First-principles data

[PET-MAD-S 1.6 (machine-learned potential)] Sr3Au2Sn in No. 123: volume = 29.2 Å³ per atom
[PET-OMat-S (machine-learned potential)] Cr4GeC2As in No. 187: volume = 11.3 Å³ per atom
[vdW-DF] LaPt2Au2 in No. 71: volume = 22.0 Å³ per atom
[r²SCAN] LaCrB4 in No. 65: volume = 11.0 Å³ per atom